DFT results

1. inverse perovskite Ti₃AlN, +3.6% uniaxial strain along [001]: r²SCAN-L average volume per atom 14.0 Å³ per atom
2. Ag2Sn in Cmcm: r2SCAN meta-GGA N(E) within ~0.2 eV of E_F 0.266 states/eV per atom, VRH shear modulus G 21.38 GPa, Hill-averaged Young's modulus 58.65 GPa, Hill-averaged Poisson ratio 0.372, longitudinal acoustic velocity (polycrystalline average) 3.350 km s⁻¹, polycrystalline transverse sound velocity 1.514 km s⁻¹
3. cubic NaLaRuH₆ in F-43m, #216: PBEsol+U+SOC hole eff. mass (directional harmonic avg.) 3.043 m_e
4. rhombohedral Ge₃Bi₂Te₆ in R3m, #160, +0.75% uniaxial strain along [11-20]: HSE06 hybrid DFT N(E) within ~0.4 eV of E_F 0.174 states/eV per atom